Calculations on an In atom (with a share of the trapped electrons; neighbours O at 2.05, 2.19 and 2.34 Å; nearest metal In at 2.97 Å; 2.4 Å from the defect) at interstitial H (charge -1; as a hydroxyl; nearest metals Zn at 2.2 Å, In at 2.4 Å, In at 2.5 Å, In at 2.7 Å and In at 3.1 Å) in amorphous In-Zn mixed oxide with a molar In-to-Zn ratio of 5:1 with r2SCAN ΔSCF (remark: not checked against measurements; a learned potential made the glass; the structure isn't a minimum in HSE06; it may ionize in a larger cell; metals trap two of the electrons, and in HSE06 such forms are almost never as stable as charge +1; includes a lasting rearrangement of the glass; without the cell's charged background, about 0.2 eV higher per unit of positive charge) yield a ΔBE(In 3d) relative to the In mean in the defect-free film of -0.27 eV.

Calculations on an In atom (neighbours O at 2.08, 2.13, 2.32, 2.37 and 2.49 Å; H at 1.77 Å; nearest metal In at 3.27 Å; 1.77 Å from the defect) at an O vacancy with one H 2.6 Å away (charge -1; as H on metal; the missing O was bonded to 3 In; the metals nearest to the vacant site are In at 1.7 Å, In at 1.8 Å, In at 2.3 Å, In at 3.1 Å and Ga at 3.4 Å) in amorphous 2:1:1 indium-gallium-zinc oxide with r2SCAN ΔSCF (remark: not checked against measurements; a learned potential made the glass; it may ionize in a larger cell; metals trap two of the electrons, and in HSE06 such forms are almost never as stable as charge +1; without the cell's charged background, about 0.2 eV higher per unit of positive charge) yield a ΔBE(In 3d) relative to the In mean in the defect-free film of -0.17 eV.

Calculations on an In atom (with a share of the trapped electrons; neighbours O at 2.17, 2.18, 2.19 and 2.30 Å; nearest metal In at 2.87 Å; 2.07 Å from the defect) at an O vacancy holding one H (charge -1; as H on metal; the missing O was bonded to 4 In; nearest metals In at 2.0 Å, In at 2.1 Å, In at 2.3 Å, In at 2.4 Å and In at 3.8 Å) in amorphous In-Ga mixed oxide with a molar In-to-Ga ratio of 1:1 with LAK ΔSCF on r2SCAN geometries (remark: not checked against measurements; a learned potential made the glass; it may ionize in a larger cell; metals trap two of the electrons, and in HSE06 such forms are almost never as stable as charge +1; without the cell's charged background, about 0.2 eV higher per unit of positive charge) yield a ΔBE(In 3d) relative to the In mean in the defect-free film of -0.56 eV.

With HSE06 ΔSCF on r2SCAN geometries, we obtain for an In atom (neighbours O at 2.05, 2.22, 2.24, 2.38 and 2.42 Å; H at 1.80 Å; nearest metal Zn at 2.86 Å; 1.8 Å from the defect) at interstitial H (charge -1; as H on metal; nearest metals In at 1.8 Å, Ga at 2.4 Å, Ga at 2.9 Å, In at 2.9 Å and Zn at 3.0 Å) in amorphous 3:2:1 indium-gallium-zinc oxide (remark: not checked against measurements; a learned potential made the glass; usually not the lowest form at this charge; without the cell's charged background, about 0.2 eV higher per unit of positive charge) a ΔBE(In 3d) relative to the In mean in the defect-free film of 0.06 eV.